Calculated properties

Within r²SCAN+rVV10 with HSE06 band edges, the Ti₂O(101̄0)/NiF₂(100) interface (remark: this method failed a lab check: a barrier's change between two metals on one substrate) is found to have an n-type Schottky barrier of 2.66 eV and a p-type Schottky barrier of 3.33 eV.

Within a dielectric-dependent hybrid with spin–orbit coupling, the SrHfO₃/LaScO₃ heterojunction, (001) orientation, at the in-plane lattice constant of LaScO₃ is found to have a VBO (first layer relative to the second layer) of -0.517 eV, a theoretical band gap E_g of the first layer of 6.402 eV and a theoretical band gap E_g of the second layer of 6.168 eV.

Within DFT-r2SCAN, the 3C-SiC(110)–Ir interface is found to have an energy per unit interface area of 1.48 J/m2.

Within r²SCAN+rVV10, NdGa₂(0001) on InSe(0001) [P6̄m2] (remark: this method failed a lab check: work of separation) is found to have a separation work of 2.36 J/m2.

TiIr₃(110) on SiGe(110) was studied in r²SCAN+rVV10, where its shortest interatomic distance across the interface equals 2.31 Å and its potential step due to the interface dipole equals -0.23 eV.

Within r²SCAN+rVV10, Ba₂ZnN₂(110) on SiC(110) [F4̄3m] is found to have a separation work of 1.81 J/m2, a shortest interatomic distance across the interface of 1.74 Å and a potential step due to the interface dipole of -2.68 eV.

Within r²SCAN+rVV10, NiAl(110) on NbB(111) (CrB structure) is found to have an ideal work of separation (W_sep) of 3.64 J/m2, an adhesion work (no more than twice the surface energy of the metal) of 3.64 J/m2, a contact angle θ of 35 ° and an interface spacing of 1.70 Å.

R-3m Sb(0001) on Pm-3m ThTe(110) was studied in r²SCAN+rVV10, where its separation work equals 1.01 J/m2, its shortest interatomic distance across the interface equals 3.22 Å and its interfacial contact potential equals 1.84 eV.